First-principles data

Formula & Space group & Functional & Result \\
\hline
CaMg2Zn & P4/nmm & r²SCAN & closest Mg–Zn contact distance 2.85 Å; closest Ca–Zn contact distance 3.09 Å \\
Al1 In1 N2 Ti4 & P-6m2 & r²SCAN & closest Ti–N contact distance 2.08 Å; closest Ti–Al contact distance 2.83 Å; closest Ti–In contact distance 2.97 Å \\
Au4 Ga1 Mg2 Y1 & R-3m & r²SCAN & closest Au–Ga contact distance 2.73 Å; closest Mg–Au contact distance 2.76 Å; closest Y–Au contact distance 3.04 Å \\
Ba2RhSn6 & P-3m1 & r²SCAN & closest Rh–Sn contact distance 2.71 Å; closest Ba–Sn contact distance 3.58 Å \\